Within r2SCAN+rVV10, an individual tin atom adsorbed on Si(111) whose outermost atoms are each terminated by one chlorine atom (remark: the adatom is metastable, as it's lower once it enters or rearranges the surface) is found to have a minimum adatom–Cl distance in the ground-state adsorption geometry of 2.80 Å, a height h at the preferred adsorption site, above the top atom of the clean surface of 0.71 Å and a magnitude of the adatom's Hirshfeld magnetic moment (spin only) at the lowest-energy site of 0.00 μ_B.